MnCrS2 (R-3m, no. 166) by r2SCAN -> largest atomic magnetic moment 4.29 μB, saturation magnetic polarisation Js 0.00 T, absolute value of the spin polarization at EF 0.0 %, FM stabilisation energy against the most favourable competing order -45 meV per magnetic atom
LiMn3Fe3P4 (P-6m2, no. 187) by PBE -> largest atomic magnetic moment 2.04 μB, saturation magnetic polarisation Js 0.75 T, absolute value of the spin polarization at EF 9 %, FM stabilisation energy against the most favourable competing order 4 meV per magnetic atom